DFT results

* La0.25Fe0.75Pd3 (Pm-3m, cubic), disordered solid solution: r2SCAN meta-GGA enthalpy of formation -0.3 eV/atom
* monoclinic MnGeSe4 (P2/m, monoclinic): r2SCAN+rVV10 enthalpy of formation -0.4 eV/atom
* Ta0.778Nb0.222S3 (P21/m, monoclinic), disordered solid solution: r2SCAN+rVV10 enthalpy of formation -1.0 eV/atom
* orthorhombic V2SrO6 (Pnma, orthorhombic): r2SCAN meta-GGA enthalpy of formation -2.8 eV/atom
* Sr2V0.375Ti0.625O4 (I4/mmm, tetragonal), disordered solid solution: r2SCAN+U enthalpy of formation -3.2 eV/atom
* Cu2Cd0.75Co0.25SnS4 (I-42m, tetragonal), disordered solid solution: r2SCAN meta-GGA enthalpy of formation -0.5 eV/atom
* tetragonal Cu2AgSbS4 (I-42m, tetragonal): r2SCAN meta-GGA enthalpy of formation -0.3 eV/atom
* Mg0.375Ge0.625Se (Pnma, orthorhombic), disordered solid solution: r2SCAN+rVV10 (remark: The semilocal gap was 0.12 eV narrower at other k-points than at the end members' valleys, so the gap is too wide by about that) enthalpy of formation -0.6 eV/atom
* Ni3Ge0.25Fe0.75 (Pm-3m), random alloy: r2SCAN meta-GGA enthalpy of formation -0.1 eV/atom
* Ba0.25Sr0.75WO4 (I41/a, tetragonal), disordered solid solution: r2SCAN meta-GGA enthalpy of formation -2.9 eV/atom
* Pd4S0.5Se0.5 (P-421c, tetragonal), disordered solid solution: r2SCAN meta-GGA enthalpy of formation -0.2 eV/atom
* SrHf0.875Zr0.125O3 (I4/mcm), random alloy: r2SCAN meta-GGA (remark: The cell didn't keep the structure that is given, since the atoms of one kind of site moved 0.35 Å together, so its values are those of a distorted form) enthalpy of formation -3.6 eV/atom
* AgGa0.1In0.9Te2 (I-42d, tetragonal), disordered solid solution: r2SCAN+rVV10 enthalpy of formation -0.3 eV/atom
* Mg0.75Cd0.25SiAs2 (I-42d, tetragonal), disordered solid solution: r2SCAN meta-GGA enthalpy of formation -0.4 eV/atom
* Zr0.024Ge0.976O2 (P42/mnm, tetragonal), disordered solid solution: r2SCAN meta-GGA enthalpy of formation -1.9 eV/atom
* monoclinic P2Se3 (P21/c, monoclinic): r2SCAN+rVV10 enthalpy of formation -0.1 eV/atom
* CdGe0.875Si0.125P2 (I-42d), random alloy: r2SCAN meta-GGA enthalpy of formation -0.2 eV/atom
* La2Cu0.5Pd0.5O4 (I4/mmm, tetragonal), disordered solid solution: r2SCAN meta-GGA enthalpy of formation -2.9 eV/atom
* cubic Ir3Ba2O9 (I23, cubic): r2SCAN meta-GGA enthalpy of formation -1.6 eV/atom
* hexagonal BaBF10P (P-62m, hexagonal): r2SCAN meta-GGA enthalpy of formation -3.3 eV/atom
* monoclinic TiBa2O4: r2SCAN meta-GGA enthalpy of formation -3.3 eV/atom; vs measured: formation enthalpy = -538 kcal/mol, or -3.333 eV/atom (298 K)
* trigonal Fe2Te (P-3m1, trigonal): r2SCAN+rVV10 enthalpy of formation 0.0 eV/atom
* Ta0.5W1.5B (I4/mcm, tetragonal), disordered solid solution: r2SCAN meta-GGA (remark: The cell didn't keep the structure that is given, since the atoms of one kind of site moved 0.16 Å together, so its values are those of a distorted form) enthalpy of formation -0.4 eV/atom
* In2Si1.3Ge0.7O7 (C2/m), random alloy: r2SCAN meta-GGA enthalpy of formation -2.3 eV/atom